Calculated properties

Task: estimate the GGA-PBEsol result for HfN on nitride planes Al·Al·Ga·Al·Ga·Al·Ga·Al·Ga·Al on GaN at −2% strain, In in channel plane 2 (remark: planes in order from the GaN).
Answer: average barrier height 0.979 eV, minimum nitride-plane buckling 0.59 Å, depth of the 2DEG in the channel 3.56 Å and intersubband energy separation ΔE 1.02 eV